Computed values

cubic ordered Rb0.75Na0.25Br (space group Pm-3m, #221)
functional: r2SCAN+D3(BJ)
remark: doubtful: it includes the strain energy of another functional's geometry
energy of mixing ΔE_mix (reference states: NaBr and RbBr, both in space group Fm-3m): 60.84 meV atom⁻¹